[DFT-r2SCAN] (130) Y₄TeS₂ surface in Cmcm: electron work function = 2.76 eV
[r²SCAN+rVV10] Sc3Tc in P63/mmc, (20-21) surface: electron work function = 3.38 eV
[DFT-r2SCAN] (213̄0) NaAg₅ surface in P6/mmm: electron work function = 3.60 eV
[r²SCAN+rVV10] (111) Ba₂Ga₃Ge surface in Fmmm: electron work function = 3.09 eV
[DFT-r2SCAN] (101̄) Hf₆CN₂ surface in C2/m: electron work function = 3.63 eV
[DFT-r2SCAN] (100) L10 VPt surface: electron work function = 4.39 eV
[DFT-r2SCAN] (001) ScTiAs surface in P4/nmm: electron work function = 2.33 eV
[r²SCAN+rVV10] (101) LaRhBi₂ surface in P4/nmm: electron work function = 4.10 eV
[DFT-r2SCAN] (201) Pd₅B₂ surface in C2/c: electron work function = 4.79 eV
[DFT-r2SCAN] (011) HfIrCu surface in Cmcm: electron work function = 4.04 eV
[DFT-r2SCAN] Al4Si in I4/m, (231) surface: electron work function = 4.24 eV
[r²SCAN+D4] HfTa2Te6 in C2/m, (20-1) surface: electron work function = 4.71 eV
[DFT-r2SCAN] B20 FeGe in P213, (110) surface: electron work function = 4.84 eV
[DFT-r2SCAN] GeSiTe3 in P-31m, (0001) surface: electron work function = 5.12 eV
[DFT-r2SCAN] (101) YSc₂Mg₂ surface in I4/mmm: electron work function = 3.27 eV
[DFT-PBEsol] (100) ordered Ta₂.₅Nb₀.₅C₂ surface in C2/m: electron work function = 4.38 eV